We ran r²SCAN on Lu₁₀Na₅CsO₁₈ (C2/m, monoclinic) and found that its net magnetic moment is 0.00 μB per atom.
When FeAl2O4 (I41/amd) is calculated with r2SCAN+U, the density is 4.26 g/cm³ and the energy above competing phases is -8 meV/atom. Measurements on FeAl2O4 (cubic, Fd-3m) find a density of 4.35 g/cm³ (theoretical (full) density).